Simulation summary

crystal, system, method, remark, 0/-1 trap level above the valence band edge of amorphous In2O3 [eV]
defect complex of Al_In and F near the interface of amorphous HfO2 on amorphous In2O3, 3.0 Å into the a-In2O3 from interface 1, HISS, one site in one model; a metastable level in HSE06; includes a wider rearrangement of the stack; the same calculation in HSE06 missed its lab check, 1.33